Simulation summary

Crystal, Symmetry, Functional, Drude plasma frequency [eV], rms Fermi velocity ⟨v_F²⟩^(1/2) [×10⁵ m/s], Resistivity–mean free path product (ρλ) [×10⁻¹⁶ Ω m²], Minimum plasma frequency [eV], Maximum Drude plasma frequency [eV], Resistivity–mean free path product along the best axis [×10⁻¹⁶ Ω m²]
Mn2Pd4AlSn intermetallic, "R-3m, rhombohedral", r2SCAN, 5.80, 7.69, 12.0, 5.45, 5.97, 11.3
scandium hafnium phosphide ScHf2P3, "Pnma, orthorhombic", r2SCAN, 5.24, 7.43, 14.1, 4.73, 5.80, 11.6
Fe3Rh3Pd2, Immm, r2SCAN, 4.96, 4.87, 13.3, 4.83, 5.13, 10.9
yttrium silicide Y8Si11, "Imm2, orthorhombic", r2SCAN, 2.61, 3.81, 29.5, 1.86, 3.36, 18.2
FePt2Cu intermetallic, "Pmmm, orthorhombic", r2SCAN, 6.42, 6.81, 9.26, 5.64, 7.17, 6.57
Mg2Pd2In, R-3m, r2SCAN, 6.85, 9.65, 10.5, 5.39, 7.47, 9.20
yttrium ruthenium iridium germanide YRuIrGe2, "I-4m2, tetragonal", r2SCAN, 4.78, 6.83, 14.9, 3.96, 6.10, 9.28
Y6PtSe3S2, C2/m, r2SCAN, 2.57, 3.60, 29.1, 1.90, 3.01, 22.8
YGeTe4, Cmc21, r2SCAN+rVV10, 2.20, 4.37, 46.9, 0.68, 3.38, 21.0
Ca2Ag3Au intermetallic, "Cm, monoclinic", r2SCAN, 4.88, 7.86, 17.0, 4.31, 5.49, 13.4
La2Pd4Ga3Al intermetallic, "P-4m2, tetragonal", r2SCAN, 4.32, 4.47, 12.8, 2.92, 4.87, 9.89
Mg2NiIn2 intermetallic, "I41/amd, tetragonal", r2SCAN, 6.71, 8.91, 10.1, 6.69, 6.74, 9.95
La3YAg4 intermetallic, "P4/mmm, tetragonal", r2SCAN, 4.57, 5.39, 13.2, 4.03, 4.82, 11.9
Sc3Pd2Ga4 intermetallic, "C2/m, monoclinic", r2SCAN, 3.13, 4.52, 24.1, 2.63, 3.48, 19.6
zirconium selenide Zr2Se, "Pnnm, orthorhombic", r2SCAN, 2.16, 2.41, 27.3, 1.57, 2.82, 16.8
YCr2Fe10 intermetallic, "Immm, orthorhombic", r2SCAN, 2.49, 2.56, 23.3, 2.19, 2.75, 21.0
Sc2MgAl intermetallic, "P4/mmm, tetragonal", r2SCAN, 3.50, 4.58, 19.2, 2.65, 3.86, 16.1
SrMg4Pd intermetallic, "Pmma, orthorhombic", r2SCAN, 4.68, 6.31, 15.2, 3.93, 5.12, 13.3
barium indium germanide Ba2InGe3, "Cm, monoclinic", r2SCAN, 2.95, 4.86, 28.8, 2.70, 3.29, 24.4
iridium palladium boride IrPdB, "P21/m, monoclinic", r2SCAN, 5.08, 6.24, 12.4, 4.41, 5.83, 9.87
Pd7Zn3 intermetallic, "C2/m, monoclinic", r2SCAN, 3.97, 4.69, 16.6, 3.38, 4.41, 13.6
Fe5Zn3, Cmmm, r2SCAN, 5.15, 4.95, 11.5, 4.58, 5.51, 9.72
scandium titanium tantalum carbide ScTi2TaC4, "I4/mmm, tetragonal", r2SCAN, 3.52, 6.46, 26.6, 3.51, 3.56, 25.3
La2Rh3GeSi4, "P-4m2, tetragonal", r2SCAN, 4.05, 5.02, 16.1, 1.79, 4.80, 11.8